Computed values

HISS predicts that N on B's site in h-BN (P63/mmc) (net spin 0 μB at charge 0 and 1 μB at charge -1) (remark: a lower electronic state was found; the same atoms are lower as another defect; one vibration describes it poorly; such barriers missed their lab check, and real ones can be far lower) has a classical electron trapping barrier from configuration-coordinate potential energy curves, defect charge 0 before capture of 0.65 eV.